Calculated properties

We ran PBEsol on HSE06 bands with spin–orbit coupling on CB electrons in 2H-tungsten ditelluride (remark: Along at least one direction, the mobility isn't converged) and found that its 300 K effective mass for conductivity in the a direction is 0.43 m_0 and its conductivity effective mass along the c axis at room temperature is 0.55 m_0.
When CB electrons in beta-silicon nitride is calculated with PBEsol on HSE06 bands, the 300 K effective mass for conductivity in the a direction is 1.4 m_0 and the conductivity effective mass along the c axis at room temperature is 0.21 m_0.
When CB electrons in orthorhombic beryllium silicon nitride in Pna2_1 is calculated with PBEsol on HSE06 bands, the 300 K effective mass for conductivity in the a direction is 0.56 m_0, the conductivity effective mass along b at room temperature is 0.57 m_0 and the conductivity effective mass along the c axis at room temperature is 0.35 m_0.
When valence-band holes in 1T-zirconium disulfide in P-3m1 is calculated with PBEsol on HSE06 bands with spin–orbit coupling, the 300 K effective mass for conductivity in the a direction is 3.0 m_0 and the conductivity effective mass along the c axis at room temperature is 0.33 m_0.
When valence-band holes in Zn2TeSe in P-4m2 is calculated with PBEsol on HSE06 bands with spin–orbit coupling, the 300 K effective mass for conductivity in the a direction is 0.39 m_0 and the conductivity effective mass along the c axis at room temperature is 0.67 m_0.
When holes in Si2ON2 in Cmc21 is calculated with PBEsol on HSE06 bands, the 300 K effective mass for conductivity in the a direction is 2.6 m_0, the conductivity effective mass along b at room temperature is 2.0 m_0 and the conductivity effective mass along the c axis at room temperature is 5.0 m_0.
We ran PBEsol on HSE06 bands on CB electrons in MgB4 (magnesium tetraboride) in Pnma (remark: The mobility isn't shown to be converged with the carriers' mesh of wavevectors; The power factor isn't converged with the carriers' mesh of wavevectors) and found that its 300 K effective mass for conductivity in the a direction is 2.5 m_0, its conductivity effective mass along b at room temperature is 0.24 m_0 and its conductivity effective mass along the c axis at room temperature is 0.78 m_0.
We ran PBEsol on HSE06 bands with spin–orbit coupling on valence-band holes in hexagonal gallium telluride in P6_3/mmc and found that its 300 K effective mass for conductivity in the a direction is 0.64 m_0 and its conductivity effective mass along the c axis at room temperature is 0.13 m_0.
When valence-band holes in geikielite (magnesium titanate) is calculated with PBEsol on HSE06 bands with spin–orbit coupling (remark: At their thermal speed the carriers would travel less than 0.5 nm between collisions, so transport in bands, which the calculation assumes, doesn't hold), the 300 K effective mass for conductivity in the a direction is 3.6 m_0 and the conductivity effective mass along the c axis at room temperature is 4.5 m_0.
We ran PBEsol on HSE06 bands with spin–orbit coupling on CB electrons in Ga2Te5 (digallium pentatelluride) in I4/m (remark: The mobility isn't shown to be converged with the carriers' mesh of wavevectors) and found that its 300 K effective mass for conductivity in the a direction is 0.26 m_0 and its conductivity effective mass along the c axis at room temperature is 0.18 m_0.
We ran PBEsol on HSE06 bands on electrons in chalcopyrite AgAlSe2 in I-42d and found that its 300 K effective mass for conductivity in the a direction is 0.18 m_0 and its conductivity effective mass along the c axis at room temperature is 0.17 m_0.
We ran PBEsol on HSE06 bands with spin–orbit coupling on valence-band holes in 1T-hafnium disulfide (remark: The mobility isn't shown to be converged with the carriers' mesh of wavevectors; The power factor isn't converged with the carriers' mesh of wavevectors) and found that its 300 K effective mass for conductivity in the a direction is 2.9 m_0 and its conductivity effective mass along the c axis at room temperature is 0.34 m_0.